DFT results

[rev-vdW-DF2] 2H-tungsten disulphide, [0001], [1-100] shear strain component = +6.75%: E_strained − E_unstrained = 3.633 meV atom⁻¹, τ = 0.607 GPa